strontium palladium germanide (SrPd2Ge2) in I4/mmm; PBEsol; density of states within about 0.2 eV of the Fermi level: 0.551 states/eV per atom; Drude plasma energy (mean over directions): 5.356 eV; Drude plasma energy (in the basal plane): 5.221 eV; Drude plasma energy (along c): 5.615 eV; resistivity times mean free path, ρλ (mean over directions): 11.09 10⁻¹⁶ Ω m²; resistivity times mean free path, ρλ (in the basal plane): 10.86 10⁻¹⁶ Ω m²